First-principles data

Within rev-vdW-DF2, the band of the Si-O stretch of OH bonded to Si (mixed with the motion of the slab's own bonds; Si-O stretch of O bonded to Hf and Si; one mode per cell) at the reacting site before the step O-H* + (O)2HfCl2* → (O)3HfCl* + HCl (earlier: HfCl4 binds at O-H and loses Cl as HCl, then the grafted group loses Cl as HCl to another O-H) on amorphous SiO2 with 4.1 OH/nm² (1.5 nm² surface cell) (remark: one small patch, and a learned potential made the glass) is found to have an average length of the stretching bonds of 1.615 angstrom.

The band of the symmetric C-H stretch of CH3 bonded to N (one mode per cell) at the reacting site after the step N-H* + SiMe2(NMe2)2 → N-SiMe(NMe2)2* + CH4 on β-Si3N4(0001) with 6.0 NH2/nm² and 6.0 NH/nm² (1.5 nm² surface cell) was studied in r2SCAN+rVV10 (remark: the product may have lower forms), where its average length of the stretching bonds equals 1.102 angstrom and its Cartesian force constant of the bonded pair projected onto the bond axis equals 27.2 eV/Å².

The band of the antisymmetric Si-Cl stretch of Cl bonded to Si (one mode per cell) at the reacting site after the step SiCl2(g) → SiCl2* (at the two atoms of one dimer (bare Si and bare Si)) on clean Si(001)-2×1 (2.4 nm² cell) was studied in rev-vdW-DF2 (remark: the product may have lower forms), where its average length of the stretching bonds equals 2.068 angstrom.

Within DFT (PBEsol), the band of the O-H stretch of hydrogen-bonded OH bonded to two Al (the lower in wavenumber of 2 such; one mode per cell) at the reacting site after the step O-H* + SiMe3(NMe2) → O-SiMe3* + HNMe2 on hydroxylated α-Al2O3(0001) (15.3 bridging OH/nm²) (1.4 nm² surface cell) (remark: the product may have lower forms) is found to have an average length of the stretching bonds of 0.980 angstrom.

Within r2SCAN+rVV10, the band of the Al-N stretch of NH2 bonded to Al and Hf (mixed with the motion of the slab's own bonds; one mode per cell) at the reacting site after the step N-H* + Hf(NMe2)4 → N-Hf(NMe2)3* + HNMe2 on AlN(10-10) passivated with one NH2 group on every outermost Al and one H atom on every outermost N (0.9 nm² surface cell) (remark: the product may have lower forms) is found to have an average length of the stretching bonds of 1.871 angstrom.

The band of the antisymmetric Hf-O stretch of O bonded to two Hf (mixed with the skeletal bend at Hf bonded to seven O; one mode per cell) at the reacting site before the step (O)2HfCl2* + H2O → (O)2HfCl(OH)* + HCl (earlier: HfCl4 binds at O-H and loses Cl as HCl, then the grafted group loses Cl as HCl to another O-H) on hydroxylated monoclinic HfO2(-111), with 2.3 terminal OH and 2.3 bridging OH per nm² (1.3 nm² cell) was studied in r2SCAN+rVV10, where its average length of the stretching bonds equals 1.916 angstrom, its Cartesian force constant of the bonded pair projected onto the bond axis equals 21.4 eV/Å² and its assigned motion's contribution to the vibrational band equals 69 %.

The band of the antisymmetric Mg-F stretch of F bonded to three Mg (mixed with the motion of the slab's own bonds; 15 modes per cell) on fluorinated MgO(111), with 13.1 bridging F per nm² (0.9 nm² surface cell) was studied in rev-vdW-DF2, where its average length of the stretching bonds equals 1.972 angstrom.

The band of the Si-H stretch of SiH bonded to two Ge and Si (one mode per cell) at the reacting site after the step SiH4(g) → SiH3* + H* (at the two atoms of one dimer (bare Si and bare Si)) on clean Si0.25Ge0.75(001)-2×1 (2.5 nm² surface cell) was studied in DFT (PBEsol) (remark: the product may have lower forms), where its average length of the stretching bonds equals 1.509 angstrom.